DFT results

With PBEsol, we obtain for LaNi2Si2 [I4/mmm] an atomic volume of 15.9 Å3/atom.
With PBE, we obtain for Ni3PdIn2 [I4mm] an atomic volume of 15.9 Å3/atom.
With SevenNet-l3i5 (machine-learned potential), we obtain for CdCu2O3 [P3m1] (+1.6% biaxial strain in the (0001) plane) an energy relative to the unstrained structure of 3.256 meV atom⁻¹ and a ⟨σ∥⟩ (tension positive) of 2.457 GPa.
With r2SCAN, we obtain for Y3ScGa2N6 [Pmmm] an enthalpy of formation of -1.24 eV atom⁻¹.